r2SCAN+rVV10 gives the reaction [C2H5O]* + Hf(OtBu)4 → OtBu* + [C2H5O]Hf(OtBu)3 (Hf(OtBu)4 = tetrakis(tert-butoxo)hafnium) at a full inhibitor layer of ethanol (bound by EtOH → C2H5O* + ½ H2; 5.7 per nm²), less one molecule per cell, on clean (0001) surface of ruthenium (1.57 nm² supercell) (remark: an unconfirmed saddle) an atoms-in-molecules (AIM) charge of the reacting Ru atom at the transition state of 0.14 e and an atoms-in-molecules (AIM) charge of the reacting Hf atom at the transition state of 2.67 e.